CoNi3Cu4 (P4mm), Mg substituting for Cu (MgCu) (site 2 of 3), sublattice concentration 1/16 / PBEsol / electronic DOS in a window of about ±0.4 eV centered on the Fermi energy: 0.871 states/eV per atom / spin polarization near the Fermi level: -53.78 % / M_tot per cell: 12.3 Bohr magnetons / highest spin magnetic moment among all atomic sites: 1.649 Bohr magnetons
Hf2Nb2TiC5 (R-3m), Zr substituting for Hf (ZrHf), 25% Zr doping / r2SCAN / electronic DOS in a window of about ±0.4 eV centered on the Fermi energy: 0.237 states/eV per atom